Relaxed structures from a DFT study of Sn on Al's site at the threading edge (a-type) dislocation in AlN (P63mc)

They can include metastable forms and reference structures, such as a clean host or a free molecule. Learned potentials proposed many of the starting structures, and made any amorphous part.

The defect in the perfect supercell (Al335N336Sn, charge +1), relaxed in r2SCAN:
672
Lattice="17.088 -18.8346 0 20.1949 18.8346 0 0 0 9.9566" pbc="T T T"
N 15.539 -14.351 1.894
N 18.638 -14.35 1.893
N 21.748 -14.351 1.886
N 10.874 -11.66 1.884
N 13.979 -11.657 1.886
N 17.088 -11.657 1.886
N 20.197 -11.657 1.886
N 23.302 -11.66 1.884
N 9.321 -8.969 1.883
N 12.427 -8.967 1.883
N 15.534 -8.968 1.884
N 18.642 -8.967 1.884
N 21.75 -8.967 1.883
N 24.856 -8.969 1.882
N 7.768 -6.279 1.883
N 10.874 -6.278 1.882
N 13.981 -6.277 1.882
N 17.088 -6.277 1.882
N 20.195 -6.277 1.882
N 23.302 -6.277 1.882
N 26.409 -6.278 1.882
N 29.515 -6.279 1.882
N 6.215 -3.589 1.884
N 9.321 -3.587 1.883
N 12.428 -3.587 1.882
N 15.535 -3.587 1.881
N 18.642 -3.587 1.881
N 21.749 -3.587 1.881
N 24.855 -3.587 1.881
N 27.962 -3.588 1.882
N 31.068 -3.589 1.884
N 1.555 -0.893 1.894
N 4.662 -0.898 1.886
N 7.769 -0.897 1.884
N 10.875 -0.897 1.882
N 13.982 -0.896 1.881
N 17.088 -0.896 1.881
N 20.195 -0.896 1.881
N 23.301 -0.896 1.881
N 26.408 -0.897 1.882
N 29.514 -0.897 1.884
N 32.621 -0.898 1.886
N 35.728 -0.893 1.894
N 3.105 1.79 1.894
N 6.217 1.795 1.886
N 9.323 1.794 1.883
N 12.429 1.794 1.881
N 15.535 1.794 1.881
N 18.642 1.794 1.88
N 21.748 1.794 1.881
N 24.854 1.794 1.881
N 27.96 1.794 1.883
N 31.066 1.794 1.886
N 34.178 1.79 1.894
N 7.768 4.485 1.884
N 10.875 4.485 1.882
N 13.982 4.485 1.881
N 17.088 4.485 1.881
N 20.195 4.485 1.881
N 23.302 4.485 1.881
N 26.408 4.484 1.882
N 29.516 4.484 1.884
N 32.623 4.484 1.886
N 9.321 7.175 1.882
N 12.428 7.175 1.881
N 15.535 7.175 1.881
N 18.642 7.175 1.881
N 21.748 7.175 1.881
N 24.855 7.175 1.882
N 27.962 7.175 1.883
N 10.874 9.865 1.882
N 13.981 9.865 1.882
N 17.088 9.865 1.882
N 20.195 9.866 1.882
N 23.302 9.865 1.882
N 26.409 9.864 1.882
N 15.534 12.554 1.883
N 18.642 12.556 1.884
N 21.748 12.556 1.884
N 24.856 12.554 1.883
N 17.087 15.244 1.886
N 20.195 15.248 1.886
N 23.303 15.244 1.886
N 17.089 -17.041 2.032
Al 13.973 -15.243 2.482
Al 17.088 -15.201 2.539
Al 20.204 -15.242 2.482
Al 12.423 -12.552 2.476
Al 21.754 -12.551 2.475
Al 15.531 -12.539 2.479
Al 18.646 -12.539 2.479
Al 10.873 -9.863 2.473
Al 13.979 -9.857 2.474
Al 17.088 -9.856 2.475
Al 20.198 -9.857 2.474
Al 23.304 -9.863 2.472
Al 26.41 -9.865 2.471
Al 9.322 -7.175 2.472
Al 12.428 -7.171 2.472
Al 15.535 -7.17 2.472
Al 18.643 -7.169 2.472
Al 21.75 -7.171 2.472
Al 24.856 -7.174 2.471
Al 27.961 -7.176 2.471
Al 4.666 -4.491 2.474
Al 7.771 -4.487 2.472
Al 10.876 -4.484 2.472
Al 13.982 -4.482 2.471
Al 17.089 -4.481 2.471
Al 20.195 -4.481 2.471
Al 23.301 -4.483 2.471
Al 26.407 -4.485 2.471
Al 29.511 -4.488 2.472
Al 3.12 -1.806 2.479
Al 6.222 -1.798 2.475
Al 9.326 -1.795 2.472
Al 12.431 -1.793 2.471
Al 15.536 -1.792 2.47
Al 18.642 -1.792 2.47
Al 21.747 -1.793 2.47
Al 24.853 -1.794 2.471
Al 27.957 -1.796 2.472
Al 31.06 -1.799 2.475
Al 34.163 -1.806 2.479
Al 1.594 0.874 2.539
Al 4.678 0.891 2.479
Al 7.776 0.896 2.474
Al 10.879 0.897 2.472
Al 13.984 0.897 2.47
Al 17.089 0.898 2.47
Al 20.194 0.898 2.47
Al 23.3 0.897 2.47
Al 26.404 0.896 2.472
Al 29.507 0.895 2.474
Al 32.606 0.891 2.479
Al 35.69 0.874 2.539
Al 6.221 3.59 2.476
Al 9.325 3.588 2.472
Al 12.43 3.588 2.471
Al 15.536 3.588 2.47
Al 18.642 3.587 2.47
Al 21.747 3.587 2.47
Al 24.853 3.588 2.471
Al 27.958 3.588 2.472
Al 31.062 3.589 2.476
Al 7.771 6.28 2.473
Al 10.876 6.278 2.471
Al 13.982 6.278 2.471
Al 17.088 6.277 2.47
Al 20.195 6.277 2.47
Al 23.301 6.277 2.471
Al 26.407 6.278 2.472
Al 29.512 6.279 2.473
Al 12.428 8.967 2.471
Al 15.534 8.967 2.471
Al 18.641 8.966 2.471
Al 21.748 8.966 2.471
Al 24.855 8.967 2.471
Al 27.962 8.968 2.472
Al 13.979 11.656 2.472
Al 17.086 11.655 2.472
Al 20.195 11.655 2.473
Al 23.303 11.655 2.473
Al 26.411 11.656 2.472
Al 15.529 14.343 2.474
Al 18.64 14.343 2.476
Al 21.75 14.343 2.476
Al 20.195 17.031 2.482
N 13.979 -15.246 4.378
N 17.088 -15.239 4.42
N 20.197 -15.246 4.377
N 12.428 -12.556 4.375
N 15.534 -12.552 4.376
N 18.643 -12.552 4.376
N 21.749 -12.556 4.375
N 10.875 -9.866 4.372
N 13.981 -9.863 4.373
N 17.088 -9.864 4.374
N 20.196 -9.863 4.373
N 23.302 -9.865 4.372
N 26.408 -9.866 4.371
N 9.322 -7.175 4.372
N 12.428 -7.174 4.372
N 15.535 -7.174 4.372
N 18.642 -7.174 4.372
N 21.749 -7.174 4.371
N 24.855 -7.175 4.371
N 27.962 -7.176 4.371
N 4.663 -4.487 4.373
N 7.768 -4.485 4.372
N 10.875 -4.484 4.371
N 13.982 -4.484 4.371
N 17.088 -4.484 4.37
N 20.195 -4.483 4.37
N 23.302 -4.484 4.37
N 26.408 -4.485 4.371
N 29.515 -4.485 4.372
N 3.111 -1.797 4.376
N 6.216 -1.795 4.374
N 9.322 -1.794 4.372
N 12.429 -1.794 4.371
N 15.535 -1.793 4.37
N 18.642 -1.793 4.37
N 21.748 -1.793 4.37
N 24.855 -1.794 4.37
N 27.961 -1.794 4.372
N 31.067 -1.795 4.374
N 34.172 -1.798 4.376
N 1.56 0.893 4.42
N 4.665 0.895 4.376
N 7.77 0.896 4.373
N 10.876 0.897 4.371
N 13.982 0.897 4.37
N 17.088 0.897 4.37
N 20.195 0.897 4.37
N 23.301 0.897 4.37
N 26.407 0.897 4.371
N 29.513 0.896 4.373
N 32.618 0.895 4.376
N 35.723 0.893 4.42
N 6.215 3.588 4.375
N 9.321 3.587 4.372
N 12.428 3.588 4.37
N 15.535 3.588 4.37
N 18.642 3.588 4.37
N 21.748 3.588 4.37
N 24.855 3.588 4.37
N 27.962 3.587 4.372
N 31.069 3.587 4.375
N 7.767 6.278 4.372
N 10.874 6.278 4.371
N 13.981 6.278 4.37
N 17.088 6.278 4.37
N 20.195 6.278 4.37
N 23.302 6.278 4.37
N 26.409 6.278 4.371
N 29.516 6.278 4.373
N 12.427 8.968 4.371
N 15.534 8.969 4.371
N 18.642 8.969 4.371
N 21.748 8.969 4.371
N 24.856 8.968 4.371
N 27.963 8.968 4.372
N 13.98 11.658 4.371
N 17.088 11.659 4.372
N 20.195 11.659 4.372
N 23.302 11.659 4.372
N 26.41 11.658 4.372
N 15.532 14.348 4.373
N 18.641 14.349 4.375
N 21.749 14.349 4.375
N 20.195 17.038 4.378
Al 17.088 -17.041 4.989
Al 15.517 -14.334 4.972
Al 18.659 -14.334 4.972
Al 21.758 -14.345 4.966
Al 10.87 -11.656 4.963
Al 13.975 -11.65 4.963
Al 17.088 -11.65 4.965
Al 23.307 -11.656 4.962
Al 20.202 -11.65 4.963
Al 9.32 -8.968 4.961
Al 12.425 -8.964 4.962
Al 15.534 -8.963 4.962
Al 18.643 -8.963 4.962
Al 21.752 -8.964 4.961
Al 24.857 -8.967 4.961
Al 7.769 -6.28 4.961
Al 10.874 -6.277 4.961
Al 13.981 -6.275 4.961
Al 17.089 -6.274 4.961
Al 20.196 -6.274 4.96
Al 23.303 -6.276 4.96
Al 26.408 -6.278 4.96
Al 29.514 -6.281 4.961
Al 6.218 -3.591 4.962
Al 9.324 -3.588 4.961
Al 12.429 -3.586 4.96
Al 15.536 -3.585 4.96
Al 18.642 -3.585 4.959
Al 21.748 -3.586 4.96
Al 24.854 -3.587 4.96
Al 27.959 -3.589 4.961
Al 31.065 -3.592 4.962
Al 1.559 -0.92 4.972
Al 4.668 -0.901 4.965
Al 7.773 -0.898 4.962
Al 10.878 -0.897 4.96
Al 13.983 -0.896 4.96
Al 17.089 -0.896 4.959
Al 20.195 -0.896 4.959
Al 23.3 -0.896 4.959
Al 26.405 -0.897 4.96
Al 29.51 -0.899 4.962
Al 32.614 -0.902 4.965
Al 35.724 -0.92 4.972
Al 3.13 1.801 4.973
Al 6.226 1.795 4.963
Al 9.327 1.794 4.961
Al 12.431 1.794 4.96
Al 15.536 1.794 4.959
Al 18.642 1.794 4.959
Al 21.747 1.794 4.959
Al 24.852 1.794 4.96
Al 27.956 1.794 4.961
Al 31.058 1.794 4.963
Al 34.153 1.8 4.972
Al 7.773 4.487 4.962
Al 10.878 4.485 4.96
Al 13.983 4.484 4.96
Al 17.089 4.484 4.959
Al 20.194 4.484 4.959
Al 23.3 4.484 4.96
Al 26.405 4.485 4.96
Al 29.51 4.486 4.963
Al 32.613 4.489 4.966
Al 9.324 7.176 4.961
Al 12.429 7.175 4.96
Al 15.535 7.174 4.96
Al 18.641 7.173 4.96
Al 21.748 7.173 4.96
Al 24.854 7.174 4.96
Al 27.96 7.175 4.961
Al 10.875 9.865 4.96
Al 13.98 9.863 4.96
Al 17.087 9.862 4.96
Al 20.195 9.862 4.961
Al 23.302 9.862 4.961
Al 26.409 9.864 4.961
Al 18.64 12.55 4.962
Al 21.749 12.55 4.962
Al 15.532 12.55 4.961
Al 24.858 12.551 4.962
Al 17.083 15.236 4.963
Al 20.195 15.236 4.966
Al 23.307 15.237 4.963
N 17.088 -17.041 6.912
N 15.52 -14.338 6.865
N 18.656 -14.338 6.865
N 21.752 -14.348 6.867
N 10.873 -11.659 6.862
N 13.977 -11.654 6.863
N 17.088 -11.657 6.866
N 20.2 -11.653 6.863
N 23.304 -11.658 6.862
N 9.32 -8.969 6.861
N 12.426 -8.966 6.861
N 15.534 -8.967 6.862
N 18.642 -8.967 6.862
N 21.751 -8.966 6.861
N 24.856 -8.968 6.86
N 7.768 -6.279 6.861
N 10.874 -6.277 6.86
N 13.981 -6.277 6.86
N 17.088 -6.277 6.86
N 20.196 -6.277 6.86
N 23.303 -6.277 6.86
N 26.409 -6.278 6.86
N 29.515 -6.279 6.86
N 6.215 -3.589 6.862
N 9.321 -3.587 6.861
N 12.428 -3.587 6.86
N 15.535 -3.587 6.859
N 18.642 -3.587 6.859
N 21.749 -3.587 6.859
N 24.855 -3.587 6.86
N 27.961 -3.588 6.86
N 31.068 -3.589 6.862
N 1.557 -0.916 6.865
N 4.663 -0.898 6.866
N 7.769 -0.897 6.862
N 10.876 -0.897 6.86
N 13.982 -0.896 6.859
N 17.088 -0.896 6.859
N 20.195 -0.896 6.859
N 23.301 -0.896 6.859
N 26.408 -0.897 6.86
N 29.514 -0.897 6.862
N 32.62 -0.898 6.866
N 35.726 -0.916 6.865
N 3.125 1.8 6.865
N 6.222 1.795 6.863
N 9.325 1.794 6.861
N 12.429 1.794 6.859
N 15.535 1.794 6.859
N 18.642 1.794 6.859
N 21.748 1.794 6.859
N 24.854 1.794 6.859
N 27.959 1.794 6.861
N 31.062 1.794 6.863
N 34.158 1.8 6.865
N 7.769 4.485 6.862
N 10.875 4.485 6.86
N 13.982 4.485 6.859
N 17.088 4.485 6.859
N 20.195 4.485 6.859
N 23.301 4.485 6.859
N 26.408 4.485 6.86
N 29.514 4.485 6.862
N 32.619 4.486 6.867
N 9.321 7.175 6.861
N 12.428 7.175 6.86
N 15.535 7.175 6.859
N 18.642 7.175 6.859
N 21.748 7.175 6.86
N 24.855 7.175 6.86
N 27.962 7.175 6.861
N 10.874 9.865 6.86
N 13.981 9.864 6.86
N 17.088 9.865 6.86
N 20.195 9.865 6.861
N 23.302 9.865 6.86
N 26.409 9.864 6.86
N 15.533 12.553 6.861
N 18.641 12.554 6.862
N 21.749 12.554 6.862
N 24.857 12.553 6.861
N 17.085 15.24 6.863
N 20.195 15.243 6.867
N 23.305 15.24 6.863
Al 17.088 -15.204 7.402
Al 26.41 -9.865 7.45
Al 9.322 -7.175 7.45
Al 12.427 -7.17 7.45
Al 18.643 -7.169 7.45
Al 21.75 -7.17 7.449
Al 24.856 -7.174 7.449
Al 27.961 -7.176 7.449
Al 10.876 -4.483 7.45
Al 13.982 -4.482 7.449
Al 17.089 -4.481 7.449
Al 20.195 -4.481 7.449
Al 23.301 -4.482 7.449
Al 26.406 -4.485 7.449
Al 12.431 -1.793 7.449
Al 15.536 -1.792 7.449
Al 18.642 -1.792 7.448
Al 21.747 -1.792 7.448
Al 24.852 -1.794 7.449
Al 1.591 0.875 7.402
Al 10.88 0.897 7.449
Al 13.984 0.898 7.449
Al 17.089 0.898 7.448
Al 20.194 0.898 7.448
Al 23.299 0.897 7.448
Al 26.403 0.896 7.449
Al 35.692 0.875 7.402
Al 12.431 3.588 7.449
Al 15.536 3.588 7.448
Al 18.642 3.587 7.448
Al 21.747 3.587 7.448
Al 24.852 3.587 7.449
Al 10.876 6.278 7.449
Al 13.982 6.277 7.449
Al 17.088 6.277 7.449
Al 20.194 6.277 7.449
Al 23.301 6.277 7.449
Al 26.407 6.278 7.45
Al 12.427 8.967 7.449
Al 15.534 8.966 7.449
Al 18.641 8.966 7.449
Al 21.748 8.966 7.449
Al 24.855 8.967 7.45
Al 27.962 8.968 7.45
Al 13.978 11.655 7.45
Al 13.97 -15.241 7.457
Al 20.207 -15.24 7.457
Al 12.422 -12.55 7.452
Al 15.528 -12.536 7.453
Al 18.649 -12.536 7.453
Al 21.754 -12.549 7.452
Al 10.872 -9.862 7.451
Al 13.978 -9.855 7.451
Al 17.088 -9.855 7.452
Al 20.199 -9.855 7.451
Al 23.305 -9.862 7.45
Al 15.535 -7.169 7.45
Al 4.667 -4.493 7.451
Al 7.772 -4.487 7.45
Al 29.511 -4.488 7.45
Al 3.121 -1.811 7.453
Al 6.223 -1.799 7.452
Al 9.326 -1.795 7.45
Al 27.956 -1.796 7.45
Al 31.059 -1.799 7.452
Al 34.162 -1.811 7.452
Al 4.682 0.893 7.453
Al 7.779 0.896 7.451
Al 29.504 0.895 7.451
Al 32.601 0.893 7.453
Al 6.223 3.589 7.452
Al 9.326 3.588 7.45
Al 27.957 3.588 7.45
Al 31.06 3.589 7.452
Al 7.772 6.28 7.451
Al 29.512 6.28 7.451
Al 17.086 11.654 7.45
Al 20.195 11.654 7.451
Al 23.303 11.655 7.451
Al 26.411 11.656 7.45
Al 15.527 14.341 7.451
Al 18.638 14.341 7.452
Al 21.751 14.341 7.452
Al 20.195 17.027 7.456
N 17.088 -15.111 9.312
N 26.408 -9.866 9.349
N 9.322 -7.176 9.35
N 12.427 -7.172 9.35
N 15.535 -7.171 9.35
N 18.642 -7.171 9.35
N 21.75 -7.171 9.349
N 24.855 -7.175 9.349
N 27.961 -7.176 9.349
N 10.875 -4.484 9.349
N 13.982 -4.483 9.349
N 17.088 -4.483 9.349
N 20.195 -4.483 9.349
N 23.302 -4.483 9.349
N 26.407 -4.485 9.349
N 29.512 -4.487 9.35
N 9.324 -1.795 9.35
N 12.429 -1.794 9.349
N 15.535 -1.793 9.348
N 18.642 -1.793 9.348
N 21.748 -1.793 9.348
N 24.854 -1.794 9.349
N 27.958 -1.795 9.35
N 1.671 0.829 9.313
N 35.612 0.828 9.312
N 10.878 0.897 9.349
N 13.983 0.897 9.348
N 17.089 0.897 9.348
N 20.195 0.897 9.348
N 23.3 0.897 9.348
N 26.405 0.896 9.349
N 12.428 3.588 9.349
N 15.535 3.588 9.348
N 18.642 3.588 9.348
N 21.748 3.588 9.348
N 24.855 3.588 9.349
N 10.874 6.278 9.349
N 13.981 6.278 9.349
N 17.088 6.278 9.348
N 20.195 6.278 9.348
N 23.302 6.278 9.349
N 26.409 6.278 9.35
N 12.427 8.968 9.349
N 15.534 8.968 9.349
N 18.642 8.969 9.349
N 21.748 8.969 9.349
N 24.856 8.968 9.349
N 27.963 8.968 9.35
N 13.979 11.656 9.349
N 26.411 11.656 9.35
N 13.985 -15.249 9.363
N 20.192 -15.249 9.363
N 12.428 -12.555 9.353
N 21.749 -12.554 9.353
N 15.527 -12.529 9.354
N 18.649 -12.529 9.354
N 10.874 -9.865 9.351
N 13.978 -9.856 9.351
N 17.088 -9.856 9.351
N 20.198 -9.856 9.351
N 23.302 -9.865 9.35
N 4.667 -4.492 9.351
N 7.771 -4.487 9.35
N 3.126 -1.814 9.354
N 6.222 -1.799 9.351
N 31.061 -1.799 9.351
N 34.156 -1.814 9.354
N 4.688 0.89 9.354
N 7.778 0.895 9.351
N 29.506 0.895 9.351
N 32.595 0.89 9.354
N 6.216 3.587 9.353
N 9.322 3.587 9.35
N 27.961 3.587 9.35
N 31.068 3.586 9.353
N 7.768 6.278 9.351
N 29.516 6.278 9.351
N 17.087 11.658 9.35
N 20.195 11.659 9.351
N 23.303 11.658 9.351
N 15.528 14.342 9.351
N 18.64 14.349 9.353
N 21.75 14.349 9.353
N 20.195 17.045 9.363
Sn 17.088 -17.041 9.938
Al 21.763 -14.342 9.944
Al 10.869 -11.656 9.941
Al 23.308 -11.655 9.941
Al 13.969 -11.638 9.943
Al 17.088 -11.638 9.944
Al 20.208 -11.638 9.943
Al 9.319 -8.968 9.94
Al 12.423 -8.961 9.94
Al 15.533 -8.959 9.941
Al 18.644 -8.959 9.94
Al 21.754 -8.96 9.94
Al 24.858 -8.967 9.939
Al 7.769 -6.281 9.939
Al 10.874 -6.276 9.939
Al 13.981 -6.274 9.939
Al 17.089 -6.273 9.939
Al 20.197 -6.273 9.939
Al 23.303 -6.275 9.939
Al 26.408 -6.278 9.938
Al 29.513 -6.282 9.939
Al 6.221 -3.594 9.941
Al 9.325 -3.588 9.939
Al 12.43 -3.586 9.938
Al 15.536 -3.585 9.938
Al 18.642 -3.585 9.938
Al 21.748 -3.585 9.938
Al 24.854 -3.587 9.938
Al 27.958 -3.59 9.939
Al 31.062 -3.595 9.94
Al 4.679 -0.908 9.944
Al 7.777 -0.899 9.94
Al 10.879 -0.897 9.939
Al 13.984 -0.896 9.938
Al 17.089 -0.896 9.937
Al 20.195 -0.896 9.937
Al 23.3 -0.896 9.938
Al 26.404 -0.897 9.939
Al 29.506 -0.9 9.94
Al 32.604 -0.908 9.944
Al 6.239 1.794 9.943
Al 9.331 1.795 9.94
Al 12.433 1.794 9.938
Al 15.537 1.794 9.937
Al 18.642 1.794 9.937
Al 21.747 1.794 9.937
Al 24.851 1.794 9.938
Al 27.952 1.794 9.94
Al 31.044 1.794 9.943
Al 7.775 4.487 9.941
Al 10.878 4.485 9.939
Al 13.983 4.484 9.938
Al 17.089 4.484 9.937
Al 20.194 4.484 9.937
Al 23.3 4.484 9.938
Al 26.405 4.485 9.939
Al 29.509 4.486 9.941
Al 32.609 4.492 9.944
Al 9.324 7.176 9.939
Al 12.429 7.174 9.938
Al 15.535 7.173 9.938
Al 18.641 7.173 9.938
Al 21.748 7.173 9.938
Al 24.854 7.174 9.939
Al 27.959 7.175 9.939
Al 10.874 9.865 9.938
Al 13.98 9.862 9.939
Al 17.087 9.862 9.939
Al 20.195 9.862 9.939
Al 23.302 9.862 9.939
Al 26.409 9.862 9.939
Al 15.53 12.547 9.94
Al 18.64 12.548 9.941
Al 21.749 12.548 9.941
Al 24.859 12.547 9.94
Al 17.076 15.225 9.943
Al 20.195 15.231 9.944
Al 23.314 15.225 9.943
Al 15.498 -14.293 9.955
Al 18.679 -14.293 9.954
Al 1.585 -0.958 9.955
Al 35.698 -0.959 9.955
Al 3.175 1.797 9.955
Al 34.108 1.797 9.955
